Simulation summary

| Crystal | Space group | System | Theory | Remark | Result |
|---|---|---|---|---|---|
| Mo2SeTe3 | P3m1 | +1% axial strain in the [11-20] direction | PBE+D3(BJ) | without LO-TO splitting | highest phonon wavenumber at q = 0 (without LO–TO splitting) 313 cm^-1 |
| HAlO2 | - | freestanding sheet, uniaxially strained in-plane by +2.4%, normal to a shortest lattice vector, remaining dimensions unchanged | PBEsol | - | ionization energy 5.81 eV |
| NbVN2 | Pmm2 | - | WC | - | electronic density of states near the Fermi level (within about 0.2 eV) 0.138 states/eV per atom |
| CdZnTe2 | R3m | - | r2SCAN | - | lowest optical phonon frequency at Γ (imaginary shown as negative) 35.91 cm^-1 |
| Rb2MnSe2 | Ibam | +5.4% shear deformation between [010] and [100] | PBEsol+U | - | highest spin moment of any atom 4.521 Bohr magnetons |
| CdHgSe2 | P3m1 | -3% (11-20) biaxial strain | PBEsol | - | lattice constant a 4.274 angstrom; lattice parameter c 6.850 angstrom; density 6.993 g/cm3; average nearest-neighbor distance ⟨dNN⟩ 2.620 angstrom; distance from selenium to the closest atom in its first coordination shell 2.614 angstrom; distance from Se to its farthest first-shell neighbor 2.650 angstrom |
| InScO3 | R32 | - | MACE-MPA-0 (machine-learned potential) | - | C44 68.09 GPa; ν (Hill average) 0.313; longitudinal acoustic velocity (polycrystalline average) 6.789 km s⁻¹; polycrystalline shear wave velocity 3.544 km s⁻¹; Debye temperature derived from elastic moduli 506.7 K |
| Ag2ClBr | R-3m | - | PET-MAD-S 1.6 (machine-learned potential) | - | atomic volume 22.8 A^3/atom |
| Hf2W2AlC3 | P-3m1 | +1.5% (0001) biaxial strain | PBE | - | electronic density of states near the Fermi level (within about 0.4 eV) 0.333 states/eV per atom; strain energy per atom 7.839 meV/atom; ⟨σ∥⟩ (tension positive) 6.095 GPa |
| Cu2Sb2Se5 | P-3m1 | - | PBE+D3(BJ) | - | atomic volume 21.3 A^3/atom |
| NaLi3Se2 | Cmme | - | PBEsol | - | density 1.961 g/cm3; average nearest-neighbor distance ⟨dNN⟩ 2.430 angstrom; lattice constant a 7.731 angstrom; unit-cell edge length b 9.111 angstrom; lattice parameter c 9.702 angstrom; mean distance between the sodium site and the 2 closest atoms 2.725 angstrom |
| Y3Sc2AlN6 | P3m1 | - | r2SCAN | doubtful: it includes the strain energy of another functional's geometry | formation energy from the elements -1.86 eV atom⁻¹ |